Simulation summary

Compound	Theory	Remark	Result
P63/mmc Zr(10-10) on Fm-3m SrO(100)	r2SCAN+rVV10	-	minimum distance across the interface d_min 2.14 angstrom; interface dipole (ID) 3.19 eV
NiPt gate electrode on hafnium oxide	r2SCAN with HSE06 band edges	a learned potential made the glass; doubtful	φ_Bp 3.05 eV
MgTe0.125S0.875/Cd0.6875Zn0.3125S heterojunction, strained to Zn0.875Cd0.125Se (001)	HSE06+SOC	-	conduction-band offset (Cd0.6875Zn0.3125S minus MgTe0.125S0.875) -1.12 eV; valence-band offset (MgTe0.125S0.875 minus Cd0.6875Zn0.3125S) 0.0563 eV; calculated band gap E_g of MgTe0.125S0.875 3.43 eV; calculated band gap E_g of Cd0.6875Zn0.3125S 2.36 eV
cubic calcium oxide (100) deposited on rhombohedral Ba3W2O9(11-20)	r2SCAN+rVV10 with HSE06 band edges	-	valence-band offset (CaO minus Ba3W2O9) 0.985 eV; conduction-band offset (CaO minus Ba3W2O9) 1.37 eV
tetragonal copper gallium diselenide (110) deposited on tetragonal AlGaAs2(100) [zincblende (110)]	r2SCAN+rVV10 with HSE06 band edges	-	valence-band offset (CuGaSe2 minus AlGaAs2) -0.143 eV; conduction-band offset (CuGaSe2 minus AlGaAs2) -0.529 eV
vertical zirconium disulfide/tungsten sulfoselenide heterostructure of monolayers	r2SCAN+rVV10	-	interface binding energy 15.5 meV/Å²; interlayer separation 3.30 angstrom; interfacial dipole shift 0.0570 eV
cubic yttrium dodecaboride (110)/cubic zinc sulfide (110) stack	r2SCAN+rVV10	this method failed a lab check: work of separation	ideal work of separation 1.60 J m-2
Fm-3m LiI(110) on Cmcm CaPtO3(110)	r2SCAN+rVV10	-	ideal work of separation 1.35 J m-2; minimum distance across the interface d_min 1.80 angstrom; interface dipole (ID) -0.527 eV